Computed values

We ran r2SCAN+rVV10 on orthorhombic Rb₅CmO₄ (Pmmn) and found that its distance to the next valence band of its spin is 0.01 eV.
When rhombohedral Br₆Cs₂MgMn (R3̄m) is calculated with r2SCAN+U+rVV10, the distance to the next valence band of its spin is 0.06 eV.
We ran r2SCAN on Rb3OsBr2F6 (P-3m1) and found that its distance to the next valence band of its spin is 0.00 eV.
We ran r2SCAN+U on Sr2MnSnO6 (Fm-3m) and found that its distance to the next valence band of its spin is 0.00 eV.